Simulation summary

[PBEsol] rhombohedral Ta₃C₂ (No. 166), scandium at the tantalum position (6-fold site), sublattice concentration 1/21: substitutional energy = -0.6 eV
[LDA] double perovskite PtLa₂MgO₆ (010) surface, 11.3 Å slab: calculated direct band gap = 0.490 eV